| Compound | System | Theory | Remark | Quadrupole coupling C_Q of ¹¹⁵In [MHz] |
|---|---|---|---|---|
| low-density amorphous InGaZnO4 (5.53 g/cm³) | In atom (bonded to 6 O; 3.57 Å from the defect) at an O vacancy holding two H (charge 0; as two H on metals; the missing O was bonded to 3 In and 1 Ga; nearest metals Ga at 1.9 Å, In at 2.3 Å, In at 2.4 Å, In at 2.8 Å and In at 3.6 Å) | LAK on r²SCAN geometries | such values missed their lab check, which had only other elements; a learned potential made the glass; includes a lasting rearrangement of the glass | 96 |